{"compound": "a-InGaZnO₄ cooled at a rate of 3 × 10¹² K/s", "system": "O atom (bonded to 1 Ga and 3 Zn at 1.88 to 2.13 Å), defect-free, quenched sample 8", "method": "LAK on r2SCAN geometries", "remark": "such values missed their lab check; a learned potential made the glass", "quadrupole coupling C_Q of ¹⁷O [MHz]": 2.22}
{"compound": "amorphous InGaZnO_x (In/Ga/Zn molar ratio 1/1/2)", "system": "O atom (neighbours Ga at 1.92 Å (which has 6 O), In at 2.01 Å (5 O), In at 2.28 Å (6 O); 2.87 Å from the defect) at an O vacancy holding one H (charge +1; as H on metal; the missing O was bonded to 1 In, 1 Ga and 2 Zn; nearest metals Zn at 1.9 Å, Zn at 1.9 Å, In at 2.3 Å, Ga at 2.9 Å and Ga at 3.6 Å)", "method": "r2SCAN", "remark": "such values missed their lab check; a learned potential made the glass", "quadrupole coupling C_Q of ¹⁷O [MHz]": -5.06, "field-gradient asymmetry η": 0.85}
{"compound": "amorphous InGaZnO_x (In/Ga/Zn molar ratio 4/2/3)", "system": "O atom (bonded to 2 In and 1 Zn; to 3 In and 1 Zn without the defect; 1.71 Å from the defect) at interstitial H (charge +1; as a hydroxyl; nearest metals Zn at 2.3 Å, In at 2.6 Å, In at 2.6 Å, Zn at 2.6 Å and In at 3.0 Å)", "method": "r2SCAN", "remark": "such values missed their lab check; a learned potential made the glass; the structure isn't a minimum in HSE06; includes a lasting rearrangement of the glass", "quadrupole coupling C_Q of ¹⁷O [MHz]": 3.73, "field-gradient asymmetry η": 0.50}
{"compound": "amorphous InGaZnO_x (In/Ga/Zn molar ratio 1/3/2)", "system": "O atom (neighbours Ga at 1.88 Å (which has 5 O), Zn at 2.01 Å (4 O), Zn at 2.02 Å (4 O), Ga at 2.07 Å (4 O); 2.43 Å from the defect) at interstitial H (charge -1; as H on metal; nearest metals Ga at 1.5 Å, Zn at 2.6 Å, Ga at 3.0 Å, Ga at 3.0 Å and Ga at 3.1 Å)", "method": "HSE06 on r2SCAN geometries", "remark": "such values missed their lab check; a learned potential made the glass; usually not the lowest form at this charge", "quadrupole coupling C_Q of ¹⁷O [MHz]": -2.49, "field-gradient asymmetry η": 0.43}
{"compound": "Ga₂O₃ in the amorphous state", "system": "O atom (bonded to 3 Ga; 3.92 Å from the defect) at an O vacancy holding one H (charge +1; as H on metal; the missing O was bonded to 3 Ga; nearest metals Ga at 1.7 Å, Ga at 2.0 Å, Ga at 2.0 Å, Ga at 2.9 Å and Ga at 3.1 Å)", "method": "HSE06 on r2SCAN geometries", "remark": "such values missed their lab check; a learned potential made the glass", "quadrupole coupling C_Q of ¹⁷O [MHz]": 6.29}
{"compound": "amorphous In-Ga-Zn oxide (In:Ga:Zn = 3:1:1)", "system": "O atom (bonded to 3 In and 1 Zn at 2.11 to 2.24 Å), defect-free, quenched sample 4", "method": "HSE06 on r2SCAN geometries", "remark": "such values missed their lab check; a learned potential made the glass", "quadrupole coupling C_Q of ¹⁷O [MHz]": -3.10}
{"compound": "amorphous In-Ga-Zn oxide (In:Ga:Zn = 10:1:1)", "system": "O atom (bonded to 2 In and 1 Zn; 3.82 Å from the defect) at an O vacancy holding one H (charge +1; as H on metal; the missing O was bonded to 4 In; nearest metals In at 2.0 Å, In at 2.3 Å, In at 2.6 Å, In at 2.7 Å and Ga at 3.4 Å)", "method": "LAK on r2SCAN geometries", "remark": "such values missed their lab check; a learned potential made the glass", "quadrupole coupling C_Q of ¹⁷O [MHz]": 3.70}
{"compound": "amorphous In-Ga oxide (In:Ga = 3:1)", "system": "O atom (of a hydroxyl; neighbours In at 2.19 Å (which has 6 O), In at 2.29 Å (6 O), In at 2.33 Å (6 O); H at 0.992 Å; 0.99 Å from the defect) at interstitial H (charge +1; as a hydroxyl; nearest metals In at 2.7 Å, In at 2.8 Å, In at 2.8 Å, In at 3.0 Å and In at 3.0 Å)", "method": "LAK on r2SCAN geometries", "remark": "such values missed their lab check; a learned potential made the glass; includes a lasting rearrangement of the glass", "quadrupole coupling C_Q of ¹⁷O [MHz]": -4.96, "field-gradient asymmetry η": 0.08}
{"compound": "amorphous In-Ga-Zn oxide (In:Ga:Zn = 1:1:4)", "system": "O atom (bonded to 1 In and 3 Zn; 3.59 Å from the defect) at an O vacancy holding one H (charge -1; as H on metal; the missing O was bonded to 1 In, 1 Ga and 1 Zn; nearest metals Ga at 2.0 Å, In at 2.1 Å, Zn at 2.4 Å, In at 3.2 Å and Zn at 3.5 Å)", "method": "r2SCAN", "remark": "such values missed their lab check; a learned potential made the glass; it may ionize in a larger cell; metals trap two of the electrons, and in HSE06 such forms are almost never as stable as charge +1", "quadrupole coupling C_Q of ¹⁷O [MHz]": -2.36, "field-gradient asymmetry η": 0.48}
{"compound": "amorphous In-Ga oxide (In:Ga = 1:5)", "system": "O atom (bonded to 1 In and 2 Ga at 1.83 to 2.16 Å), defect-free, quenched sample 1", "method": "HSE06 on r2SCAN geometries", "remark": "such values missed their lab check; a learned potential made the glass", "quadrupole coupling C_Q of ¹⁷O [MHz]": 4.84}
{"compound": "amorphous GaZnO_x (Ga/Zn = 5/1)", "system": "O atom (bonded to 2 Ga and 2 Zn at 1.92 to 2.10 Å), defect-free, quenched sample 1", "method": "r2SCAN with semicore states", "remark": "such values missed their lab check; a learned potential made the glass; the sign means little, as η is near 1", "quadrupole coupling C_Q of ¹⁷O [MHz]": -1.70}
{"compound": "amorphous In2O3", "system": "O atom (bonded to 4 In; 2.92 Å from the defect) at interstitial H (charge -1; as H on metal; nearest metals In at 1.9 Å, In at 2.0 Å, In at 2.9 Å, In at 3.0 Å and In at 3.2 Å)", "method": "r2SCAN", "remark": "such values missed their lab check; a learned potential made the glass; usually not the lowest form at this charge", "quadrupole coupling C_Q of ¹⁷O [MHz]": -1.90, "field-gradient asymmetry η": 0.73}
{"compound": "amorphous In-Ga-Zn oxide (In:Ga:Zn = 1:4:1)", "system": "O atom (of a hydroxyl; neighbours Ga at 2.01 Å (which has 5 O), Ga at 2.11 Å (6 O), In at 2.25 Å (5 O); H at 0.991 Å; 0.99 Å from the defect) at an O vacancy holding two H (charge +2; as one H on metal and a hydroxyl; the missing O was bonded to 3 Ga; nearest metals Ga at 1.8 Å, Ga at 2.4 Å, Ga at 2.8 Å, Ga at 2.9 Å and Ga at 3.1 Å)", "method": "r2SCAN", "remark": "such values missed their lab check; a learned potential made the glass", "quadrupole coupling C_Q of ¹⁷O [MHz]": -3.94, "field-gradient asymmetry η": 0.65}
{"compound": "amorphous In-Ga-Zn oxide (In:Ga:Zn = 3:1:2)", "system": "O atom (bonded to 3 In and 1 Zn; 3.90 Å from the defect) at an O vacancy holding two H (charge 0; as two H on metals; the missing O was bonded to 2 In and 1 Ga; nearest metals Ga at 1.8 Å, In at 2.1 Å, In at 2.4 Å, Ga at 3.4 Å and Zn at 3.5 Å)", "method": "HSE06 on r2SCAN geometries", "remark": "such values missed their lab check; a learned potential made the glass; the sign means little, as η is near 1", "quadrupole coupling C_Q of ¹⁷O [MHz]": -3.15}
{"compound": "amorphous InGaZnO_x (In/Ga/Zn molar ratio 2/2/1)", "system": "O atom (bonded to 1 Ga and 3 Zn; 2.32 Å from the defect) at interstitial H (charge -1; as a hydroxyl; nearest metals Zn at 2.2 Å, In at 2.5 Å, In at 2.6 Å, Ga at 2.7 Å and Zn at 2.7 Å)", "method": "r2SCAN", "remark": "such values missed their lab check; a learned potential made the glass; metals trap two of the electrons, and in HSE06 such forms are almost never as stable as charge +1; includes a lasting rearrangement of the glass", "quadrupole coupling C_Q of ¹⁷O [MHz]": -2.02, "field-gradient asymmetry η": 0.85}
{"compound": "amorphous InGaZnO_x (In/Ga/Zn molar ratio 1/2/1)", "system": "O atom (bonded to 2 Ga and 1 Zn; 3.13 Å from the defect) at interstitial H (charge -1; as a hydroxyl; nearest metals Zn at 2.4 Å, Ga at 2.5 Å, Zn at 2.6 Å, Ga at 2.7 Å and Zn at 2.7 Å)", "method": "HSE06 on r2SCAN geometries", "remark": "such values missed their lab check; a learned potential made the glass; it may ionize in a larger cell; metals trap two of the electrons, and in HSE06 such forms are almost never as stable as charge +1", "quadrupole coupling C_Q of ¹⁷O [MHz]": 5.16}